Calculated properties

Li₂Se₄SnZn (I4̄, tetragonal), temperature: 300, mass of: Li, mass: 63.5 | Boltzmann equation in r²SCAN+rVV10, with Li's mass set to 63.5 | share of κ_lat due to interband phonon tunnelling at room temperature (r2SCAN, Boltzmann equation, mass substitution on one element): 2.11 % | Γ_4ph/Γ_total of heat-carrying phonons at room temperature (r2SCAN, BTE, mass of one element changed): 14.4 % | phonon mean free path at 50% cumulative lattice thermal conductivity at room temperature (BTE, r2SCAN, one element's mass changed): 76.8 nm | a-axis lattice thermal conductivity κ_lat at room temperature with mass substitution on one element (r2SCAN, phonon BTE): 3.83 W/m-K | phonon thermal conductivity along the b axis at room temperature from r²SCAN Boltzmann transport calculations with the mass of one atomic species modified: 3.83 W/m-K | phonon thermal conductivity in the c direction at room temperature from the BTE with r2SCAN force constants and one element assigned a different mass: 5.01 W/m-K
ScInO3 (R-3) | PBEsol, with HSE06's band energies | momentum relaxation time τm for holes: 8 fs | hole mobility parallel to the c axis of a uniaxial crystal: 7 cm² V⁻¹ s⁻¹ | mobility of holes along the most favourable axis, computed using full matrix elements: 7 cm² V⁻¹ s⁻¹ | magnitude of the Seebeck coefficient at a hole concentration of 10¹⁸ cm⁻³ in that model: 710 μV/K | HSE06 valence-band density-of-states mass: 8.35 m_e | μn in the basal plane of a hexagonal, trigonal or tetragonal structure: 160 cm² V⁻¹ s⁻¹
I₁₂RhTb₇ (R3̄, rhombohedral) | Boltzmann equation in r²SCAN | relative coherence contribution to the lattice thermal conductivity at room temperature (r2SCAN): 12.78 % | ratio of maximum to minimum directional lattice thermal conductivity at room temperature from the Boltzmann transport equation with the r2SCAN functional: 1.10 | lowest directional κL at room temperature (r2SCAN, phonon BTE): 0.49 W/m-K | mean relative phonon linewidth at room temperature (r2SCAN): 2.6 % | average lattice thermal conductivity at room temperature from the Boltzmann transport equation with r2SCAN: 0.50 W/m-K
InPt₂ (I4₁/amd, tetragonal) | Meep, on r²SCAN | extinction ratio of the wire-grid polariser at a wavelength of 365 nm: 24.4 dB | 365 nm transmittance as a wire-grid polarizer: 65 %
LaPt₂Si (Cmcm, orthorhombic) | r2SCAN | V/N: 20 Å^3/atom
Fe₄NdSb₁₂ skutterudite | r²SCAN+DMFT at 600 K with no U on the anions and a fixed double counting (remark: 4f levels left out) | T_vis of a 10 nm metal film from DMFT: 11 % | paramagnetic gap from the DMFT optics calculation: 0.0 eV | optical spectral weight ratio SW_DMFT/SW_band (0.5 eV cutoff): 79 % | α_DMFT(λ = 5000 nm): 8.8 per μm | DMFT-calculated reflectivity R at λ = 5000 nm: 60 % | solar-weighted absorptance of a smooth, flat surface from dynamical mean-field theory: 42.6 %
MgV4W5 (P4/mmm) | r2SCAN | G-modulus: 46 GPa | modulus of elasticity in tension: 127 GPa
MoO₇P₂ (C2, monoclinic) | r²SCAN+U | theoretical density: 3.71 g cm⁻³ | energy relative to competing phases: 20 meV/atom
Ag₂In₂S₃Se (C2, monoclinic) | HSE06 | calculated electronic band gap: 1.4 eV
Fe2P-type GePd₂, (202̄1) face | r2SCAN | E_surf: 1.3 J m⁻²
calcite-type GaBO3 (R-3c) | DD-RSH-CAM with spin-orbit coupling | calculated electronic band gap: 8.0 eV
Ir₃Th₇ (P6₃mc, hexagonal) | r2SCAN | ρ(300 K): 264 uOhm cm
tetragonal SiS2 (I-42d) | r2SCAN | G-modulus: 22 GPa | modulus of elasticity in tension: 53 GPa
AlAsSeZn (R3m, rhombohedral) | HSE06 | calculated electronic band gap: 2.4 eV
AlInMgSe₄ (I4̄, tetragonal) | r²SCAN+rVV10 | heat of formation: -1.0 eV atom⁻¹
BaPd₂S₄ (P2₁/m, monoclinic), (101) face | r2SCAN | vacuum work function: 4.1 eV
Hf₄N₄Nb (I4/m, tetragonal) | r2SCAN | bulk modulus B0: 254 GPa
Cu₂SSiTe₂ (Cmc2₁, orthorhombic) | Boltzmann equation in r²SCAN | ratio of coherence conductivity κc to total lattice thermal conductivity κL at room temperature (BTE with the r2SCAN functional): 1.80 % | lattice thermal conductivity anisotropy κ_max/κ_min at room temperature (r2SCAN): 1.07 | lattice thermal conductivity along the least conductive direction at room temperature (r2SCAN): 4.26 W/m-K | mean relative phonon linewidth at room temperature (r2SCAN): 2.0 % | average lattice thermal conductivity at room temperature from the Boltzmann transport equation with r2SCAN: 4.37 W/m-K
Cu₄YZn₈ (I4/mmm, tetragonal) | fully quasi-harmonic phonons in HSE06 (with r²SCAN's k-mesh correction) | HSE06 fully quasi-harmonic mean linear CTE at room temperature: 22.7 ×10⁻⁶ K⁻¹
Na₂SiTe₄Zn (I4̄2m, tetragonal), temperature: 900, bands: hse06, doping: 19 | Boltzmann transport at a constant relaxation time (r²SCAN's bands fitted to HSE06's, with spin-orbit coupling) | CRTA Seebeck coefficient α at 900 K for 10¹⁹ cm⁻³ electron doping: -278 μV/K | conductivity mass of electrons (n = 10¹⁹ cm⁻³, T = 900 K): 0.31 m_e | Nv*K* for 10¹⁹ electrons/cm³ at T = 900 K: 0.9 | doping-optimized n-type power factor at 900 K for a 10 fs scattering time: 10.4 μW/(cm K²) | (S²σ)_max for electron doping along the highest-PF axis (CRTA, τ = 10 fs, T = 900 K): 11.3 μW/(cm K²) | n-type power factor anisotropy at 900 K (best-axis peak over worst-axis value at the same doping): 1.1
BiSeTe (C2/m, monoclinic) | Boltzmann equation in the hybrid HSE06+D3 (remark: relaxed again to an a axis 10% shorter than its try's) | relative weight of the Wigner coherence term in κ_lat at room temperature (BTE with the HSE06 hybrid functional): 6.86 % | phonon ⟨Γ/ω⟩ at room temperature (HSE06, BTE): 4.09 %
AgAl₂Sc (Pnma, orthorhombic) | r2SCAN | heat of formation: -0.4 eV atom⁻¹
Na₂PRb (Pmmn, orthorhombic) | HSE06 | calculated minimum direct band gap: 0.89 eV
Cu₂S₃SeSiZn (P1, triclinic) | an optimally tuned hybrid (PBE-based) | tuned fraction of short-range exact exchange: 24.9 % | spread of the Wannier function used for tuning: 4.75 Å²